First-principles data

At the r2SCAN+rVV10 level, a silver atom occupying a boron lattice site in hexagonal BN shows a shortest Ag–N bond length, q = -1 of 2.11 Å, a Δr(Ag) from the lattice site, q = -1 of 1.09 Å, a shortest Ag–N bond length, q = -2 of 2.15 Å and a Δr(Ag) from the lattice site, q = -2 of 1.12 Å.